Calculated properties

In$_{3}$Bi$_{2}$SbS$_{6}$ in Cm, monoclinic was studied in rVV10, where its formation energy from the elements equals -0.46 eV/atom.
Within PET-OMAD-S (machine-learned potential), Sc$_{4}$BBrCl$_{4}$ in C2/m, monoclinic is found to have a formation energy from the elements of -1.69 eV/atom.
YCo$_{3}$Ir$_{2}$ intermetallic in P6/mmm, hexagonal was studied in DFT (LDA) (remark: doubtful: it includes the strain energy of another functional's geometry), where its formation energy from the elements equals -0.12 eV/atom.
ZrMn$_{6}$AlSn$_{5}$ intermetallic in P$\bar{6}$m2, hexagonal was studied in PET-OMat-S (machine-learned potential), where its formation energy from the elements equals -0.15 eV/atom.
Within MS0, Li$_{2}$RaGeSe$_{4}$ in I$\bar{4}$2m, tetragonal (remark: doubtful: it includes the strain energy of another functional's geometry) is found to have a formation energy from the elements of -1.24 eV/atom.
KBaSb in F-43m was studied in DFT (r2SCAN), where its formation energy from the elements equals -0.98 eV/atom.
Within DFT (PBEsol), Mg$_{3}$La$_{4}$Co$_{2}$ intermetallic in P2/m, monoclinic is found to have a formation energy from the elements of -0.11 eV/atom.
Within hybrid DFT (HSE06), Rh$_{4}$Al intermetallic in I4/m, tetragonal is found to have a formation energy from the elements of -0.51 eV/atom.
Within DFT (PBEsol), vanadium tungsten carbide (VW$_{3}$C$_{4}$) in Fmm2, orthorhombic is found to have a formation energy from the elements of -0.21 eV/atom.
Within r2SCAN+SOC, hafnium zirconium ruthenium sulfide (Hf$_{3}$Zr$_{3}$RuS) in P1, triclinic (remark: doubtful: it includes the strain energy of another functional's geometry) is found to have a formation energy from the elements of -0.49 eV/atom.
Yb$_{2}$Ni$_{4}$As$_{3}$P in Amm2, orthorhombic was studied in DFT (LDA) (remark: doubtful: it includes the strain energy of another functional's geometry), where its formation energy from the elements equals -0.90 eV/atom.
Within DFT (PBEsol), Hf$_{3}$Cu$_{2}$Al$_{7}$ intermetallic in R$\bar{3}$m, rhombohedral is found to have a formation energy from the elements of -0.35 eV/atom.
Zr10Ga6C in P-31m was studied in r2SCAN+SOC (remark: doubtful: it includes the strain energy of another functional's geometry), where its formation energy from the elements equals -0.69 eV/atom.
gadolinium yttrium copper oxide (Gd$_{3}$YCu$_{2}$O$_{8}$) in Amm2, orthorhombic was studied in MACE-MPA-0 (machine-learned potential), where its formation energy from the elements equals -2.79 eV/atom.
Ga$_{3}$AlN$_{3}$P in R3m, rhombohedral was studied in PET-MAD-S 1.6+D3(BJ) (machine-learned potential), where its formation energy from the elements equals -0.64 eV/atom.
Ba$_{4}$Sr$_{2}$N$_{3}$H$_{3}$ in C2/m, monoclinic was studied in hybrid DFT (HSE06), where its formation energy from the elements equals -0.54 eV/atom.